| crystal | system | theory | remark | εs along a | static εr along b | static εr along c |
|---|---|---|---|---|---|---|
| rutile TiO2 with 2 Sc for Ti and 1 O vacancy in 8 formula units | lowest arrangement found, (110) film clamped to the lattice of SnO2, space group Cm, the ideal rutile cell's axes a ≤ b, single domain at 0 K and fixed strain | r2SCAN+rVV10 with its own Born charges and ε∞ | this method missed its lab check; for one orientation of the dopants; the cell is polar, so this may be a frozen ferroelectric's response; undoped rutile TiO2 comes out much too soft | 50.6 | 53.4 | 67.9 |
| anatase SnO2 | stress-free, space group I41/amd, the ideal anatase cell's axes a ≤ b, single domain at 0 K and fixed strain | r2SCAN+rVV10 with PBEsol's Born charges and ε∞ | this method missed its lab check | 9.57 | 9.57 | 8.39 |
| perovskite-phase SrHfO3 | single-domain Pnma phase at 0 K, lattice fixed at its stress-free parameters, a ≤ b ≤ c in pseudocubic notation | r2SCAN+rVV10 with its own Born charges and ε∞ | - | 27.3 | 26.4 | 26.4 |